Task: estimate the r²SCAN result for bulk SiGe (F-43m) in which Zn substitutes for 6.25% of the Ge (N_Zn = 1.5×10²¹ cm⁻³) (chemically ordered alloy, periodic neutral impurities, r2SCAN lattice of the undoped host) (remark: the same calculation in HSE06 missed its lab check).
Answer: Δm*_opt/m*_opt due to SOC (undoped host, rigid bands, same p) 3 %

Task: estimate the r²SCAN result for antimony-doped In2O3 (Ia-3) containing 4.8×10²⁰ cm⁻³ of substitutional Sb_In (1.56% of that sublattice) (periodic array of neutral dopants, site beside 6 O, at the undoped r2SCAN lattice) (remark: the same calculation in HSE06 missed its lab check).
Answer: relative shift in the optical (conductivity) effective mass caused by the spin–orbit interaction (undoped host, rigid-band model, matched electron concentration) 0.0 %

Task: estimate the r²SCAN result for GaAs:Hg (F-43m, N_Hg = 3.4×10²⁰ cm⁻³, 1.56% of Ga sites) (neutral dopants arranged periodically, cell fixed to the undoped r2SCAN cell) (remark: the same calculation in HSE06 missed its lab check).
Answer: Δm*_opt/m*_opt due to SOC (undoped host, rigid bands, same p) 23 %

Task: estimate the r²SCAN result for bulk AlSb (F-43m) in which C substitutes for 6.25% of the Sb (N_C = 1.1×10²¹ cm⁻³) (periodically arranged neutral dopants, cell fixed to the undoped r2SCAN+rVV10 one) (remark: the same calculation in HSE06 missed its lab check).
Answer: Δm*_opt/m*_opt due to SOC (undoped host, rigid bands, same p) 28 %